Computed values

Ir4ScCa2Ge3 (P-4m2, No. 115) | r2SCAN | bulk modulus 138 GPa
Ru5TaTi2B2 (P4/mbm, No. 127) | r2SCAN | bulk modulus 273 GPa
Pt2Pd3Fe (Cmmm, No. 65) | r2SCAN | bulk modulus 214 GPa
MoO5P (P4/n, No. 85) | r2SCAN+U+rVV10 | bulk modulus 68 GPa
Sc2GeAs (Cmcm, No. 63) | r2SCAN | bulk modulus 92 GPa
InAgTi (Cmcm, No. 63) | r2SCAN | bulk modulus 99 GPa
LiTaO3 (lithium metatantalate) (R3m, No. 160) | r2SCAN | bulk modulus 171 GPa [experiment: LiTaO3 (R3c): bulk modulus 125.9 GPa (single crystal, 298 K, constant E, Reuss value from measured single-crystal elastic constants)]
IrBaSbO6 (P312, No. 149) | r2SCAN | bulk modulus 96 GPa